Calculated properties

Compound  Space group  Case  Functional  Work function [eV]
Pt4Rh  -  (110)-cut slab, film thickness ~9 Å, {210}-oriented with respect to the parent cubic axes  GGA-PBEsol  5.39
MoTiHf2N2(010)  Amm2  3.7 Å thick  TM  3.85